Simulation summary

Compound	Space group	Case	Theory	Remark	Result
AsOBr	P4/nmm	-	r2SCAN	doubtful: it includes the strain energy of another functional's geometry	heat of formation -0.7 eV atom⁻¹
InAl2As3	I-4m2	on the lattice of InAl2P3	PBEsol	without LO-TO splitting	highest Γ-point phonon frequency 409 cm⁻¹